Simulation summary

MnFeSb (F-43m), 121Sb Mössbauer spectroscopy; r2SCAN; δ(Sb) relative to InSb: 2.15 mm/s; Sb quadrupole coupling constant: 0.00 mm/s
Sr5Rh2Sb (I4/mcm), 121Sb Mössbauer spectrum; r2SCAN; δ(Sb) relative to InSb: 1.10 mm/s; Sb quadrupole coupling constant: -1.05 mm/s; Vzz(Sb): 2.39 ×10²¹ V/m²; antimony electric field gradient (EFG) asymmetry parameter: 0.00
MnRhSbO6 (C2/c), 121Sb Mössbauer spectroscopy; r2SCAN; δ(Sb) relative to InSb: 6.73 mm/s; Sb quadrupole coupling constant: -2.43 mm/s; Vzz(Sb): 5.54 ×10²¹ V/m²; antimony electric field gradient (EFG) asymmetry parameter: 0.36